Simulation summary

BaCrNb4O8 [P4/m, no. 83]; DFT (r2SCAN); formation energy from the elements -2.65 eV atom⁻¹
BaIrAl [P4/nmm]; DFT (r2SCAN); ρ_calc 6.98 g/cm^3; energy relative to competing phases 102 meV per atom; cohesion energy 4.84 eV atom⁻¹; electronic DOS g(E_F) 0.20 per eV per atom
CoPtGa2Te6 [P-3m1, no. 164]; r2SCAN+rVV10 (remark: the magnetic order is undecided); largest local moment 0.72 Bohr magnetons; net magnetization 0.02 T; absolute spin polarisation at the Fermi level 64 %; FM stabilisation energy against the most favourable competing order 0.0 meV per magnetic atom
Si4C2ON2 [Pnma, no. 62], (1 0 0) face; DFT (r2SCAN); surface energy per unit area 1.82 J/m^2
Mn2CuAl [Fm-3m, no. 225]; DFT (r2SCAN); net magnetic moment μ 0.00 Bohr magnetons per atom
antiperovskite Co3ZnC; DFT (PBEsol); V/N 10.0 Å^3/atom
SrB2O3F2 [P31m, no. 157], no spin; r2SCAN+rVV10; ρ_calc 4.19 g/cm^3; cohesion energy 6.35 eV atom⁻¹
ZrCoAs [F-43m, no. 216]; DFT (r2SCAN); net magnetic moment μ 0.00 Bohr magnetons per atom
LaTa2NbN6 [P2_1/c, no. 14]; hybrid DFT (HSE06); formation energy from the elements -1.22 eV atom⁻¹
Sc2BeC2 [I4/mmm], (110) surface; r2SCAN+rVV10; work function 4.05 eV
ZnGa2HfS6 [P1]; r2SCAN+rVV10; formation energy from the elements -1.14 eV atom⁻¹
La2MgGeO6 [Fdd2], (001) surface; DFT (r2SCAN); surface energy per unit area 1.36 J/m^2